Simulation summary

formula & space group & functional & density of states at the Fermi level [per eV per atom] \\
\hline
Pd5BiAs & P4/mmm & DFT-r2SCAN & 0.65 \\
SrCu$_2$Au$_4$ & I4/mmm & DFT-r2SCAN & 0.36 \\
LaNiGa & C2/m & DFT-r2SCAN & 0.50 \\
Sn5Sb & P6/mmm & DFT-r2SCAN & 0.44 \\
Y$_4$InSnN & Cmcm & DFT-r2SCAN & 0.10 \\
Cu$_2$AsS$_3$ & Cc & DFT-r2SCAN & 0.68 \\
ScZr$_3$O & Pm$\bar{3}$m & DFT-r2SCAN & 1.02 \\
RaMnBi2 & I4/mmm & r2SCAN+rVV10 & 0.16 \\
Ti$_2$PdAu & P4/mmm & DFT-r2SCAN & 0.81 \\
La$_6$Sb$_5$S & C2/m & r2SCAN+rVV10 & 0.23 \\
Ba$_2$Co$_2$As$_2$N & P$\bar{1}$ & DFT-r2SCAN & 0.34 \\
La$_4$Ni$_3$Ge & Pmm2 & DFT-r2SCAN & 0.77 \\
LaAu$_3$Si & I4mm & DFT-r2SCAN & 0.49 \\
Co$_6$Ge$_2$Si & Amm2 & DFT-r2SCAN & 0.44 \\
TiCo5Ga4 & P4/mmm & DFT-r2SCAN & 0.28 \\
Sc$_2$BiTe & R3m & r2SCAN+rVV10 & 0.48 \\